First-principles data

- TiIn2Sn (Cmce): r²SCAN formation energy 0.01 eV/atom
- monoclinic CoPd5Pb2Bi2Se4 (C2): r²SCAN formation energy -0.36 eV/atom
- orthorhombic Cu2In2O5 (Pna21): r²SCAN formation energy -1.35 eV/atom
- rhombohedral ordered Mg0.25Zn0.75S (R3m): r²SCAN formation energy -1.10 eV/atom
- orthorhombic Li4SnTeSe3 (Aea2): HSEsol formation energy -1.01 eV/atom
- tetragonal Zn3AlAs3 (P42/nmc): r²SCAN+rVV10 formation energy -0.29 eV/atom
- monoclinic Au2SbI (P21/m): r²SCAN+rVV10 formation energy -0.07 eV/atom
- SrLaCuN2 (P-3m1): r²SCAN formation energy -0.84 eV/atom
- CrRuO5 (P-1): r²SCAN+rVV10 formation energy -1.39 eV/atom
- monoclinic Ti2Zn3Si (P2/m): r²SCAN formation energy -0.23 eV/atom
- triclinic ordered Ga0.5Al1.5O3 (P-1): HSE06 formation energy -2.84 eV/atom
- monoclinic AgBi2SbO6 (P21/c): r²SCAN+rVV10 formation energy -1.30 eV/atom
- Ca2GaSnN3 (Pnma): HSE06 formation energy -0.60 eV/atom
- monoclinic BaHfSnTe5 (C2/m): r²SCAN formation energy -0.86 eV/atom
- trigonal Sc2SbTe3 (P-3m1): r²SCAN+rVV10 formation energy -1.15 eV/atom
- hexagonal Nb2VN3 (P63/mmc): r²SCAN formation energy -1.30 eV/atom